Simulation summary

ReSeO6 (P6/mmm), pressurized to 4.5 GPa | DFT (LDA) | lattice parameter a: 7.107 Å | c-axis lattice parameter: 7.408 Å | calculated density: 5.552 g/cm³ | mean distance to the closest neighbouring atom: 1.846 Å | shortest center-to-vertex distance in the O coordination polyhedron: 1.820 Å | distance from oxygen to the furthest atom in its first coordination sphere: 1.885 Å
ordered CsCl0.5Br0.5 (P4/mmm), under biaxial strain of +3.6% in the (001) plane | DFT-PBEsol | lattice parameter a: 4.303 Å | c-axis lattice parameter: 8.201 Å | calculated density: 4.169 g/cm³ | mean distance to the closest neighbouring atom: 3.651 Å | shortest center-to-vertex distance in the Cs coordination polyhedron: 3.632 Å | distance from cesium to the furthest atom in its first coordination sphere: 4.303 Å